DFT results

PBEsol predicts that the (010) surface of In<sub>4</sub>GaTe<sub>3</sub>Se<sub>2</sub> (R3m) (8.4 Å film) has a mean distance to the nearest neighbour of 2.761 Å, a distance between the film's outermost nuclei of 7.064 Å and a shortest distance between two atoms of 2.449 Å.